DFT results

- MgCdZr$_2$Ni$_4$In$_2$ (Amm2): PET-OMat-S (machine-learned potential) ΔH$_f$ -0.27 eV atom⁻¹
- Cs2CdHgF6 (Fm-3m): r²SCAN (remark: doubtful: it includes the strain energy of another functional's geometry) ΔH$_f$ -2.46 eV atom⁻¹
- Ta$_3$Br$_4$Cl$_4$, 2D sheet: PBEsol ΔH$_f$ -1.14 eV atom⁻¹
- Zn$_2$Cd$_6$S$_3$Se$_5$ (Cm): PBE ΔH$_f$ -0.64 eV atom⁻¹
- Si$_4$GeC$_2$Sn (Pm): PET-MAD-S 1.6 (machine-learned potential) ΔH$_f$ 0.35 eV atom⁻¹
- Ta$_2$NbVO$_{10}$ (Pm): rSCAN (remark: doubtful: it includes the strain energy of another functional's geometry) ΔH$_f$ -2.81 eV atom⁻¹
- Ta2O5 (Cmmm): PBEsol ΔH$_f$ -2.89 eV atom⁻¹; vs measured: Ta2O5 (β, orthorhombic): formation enthalpy = -2047.3 kJ/mol
- TaNbMo$_2$As$_8$ (Cm): r²SCAN ΔH$_f$ -0.42 eV atom⁻¹
- AuGaAl (F-43m): PBE ΔH$_f$ -0.33 eV atom⁻¹
- SiAsPO$_7$ (P2$_1$): PBE (remark: doubtful: it includes the strain energy of another functional's geometry) ΔH$_f$ -1.73 eV atom⁻¹
- PbSnO2 (P4mm): LDA ΔH$_f$ -1.33 eV atom⁻¹
- Ni$_2$B (I4/mcm): PBEsol (remark: doubtful: it includes the strain energy of another functional's geometry) ΔH$_f$ -0.34 eV atom⁻¹; vs measured: formation enthalpy = -63.8 kJ/mol (tetragonal, 298 K)
- InGaS$_3$ (Cc): PBEsol ΔH$_f$ -0.61 eV atom⁻¹
- tetragonal SrTiO3 (I4/mcm): PBEsol (remark: doubtful: it includes the strain energy of another functional's geometry) ΔH$_f$ -3.26 eV atom⁻¹; vs measured: SrTiO3 (Pm-3m): formation enthalpy = -400.9 kcal/mol (298 K)
- 3R-MoS$_2$, 2D sheet, 1 layer: PBE (remark: doubtful: it includes the strain energy of another functional's geometry) ΔH$_f$ -0.90 eV atom⁻¹
- Cu2AlInSn2O8 (C2/m): PBEsol ΔH$_f$ -1.49 eV atom⁻¹